Computed values

According to rev-vdW-DF2, cyclic CH₂CH₂CH₂CHCHCH adsorbed on the Rh(100) surface has a shortest C–Rh bond length between adsorbate and surface of 2.13 Å, a shortest H–Rh bond length between adsorbate and surface of 2.00 Å and a maximum C–C bond distance in the adsorbate of 1.53 Å.